At the r²SCAN level, ZnPdScSi₂ (space group I-4m2, No. 119) shows an atomic volume of 16 Å^3/atom.
At the r²SCAN level, CrTiB₂ (space group Pmc2₁, No. 26) shows a calculated density of 5.44 g/cm3, an energy relative to the most stable decomposition products of 124 meV atom⁻¹, a cohesive energy Ec of 5.85 eV/atom and a DOS at the Fermi level of 0.20 per eV per atom.
According to r²SCAN, Ba2CeF8 (space group I4/mmm) has an atomic volume of 20 Å^3/atom.
At the r²SCAN level, Mn₅MgAs₄ (space group Aea2, No. 41) shows a maximum atomic magnetic moment μ_max of 4.19 μ_B, a spontaneous magnetization of 0.00 T and an energy gain of the FM state over the most stable alternative spin configuration of -398 meV per magnetic atom.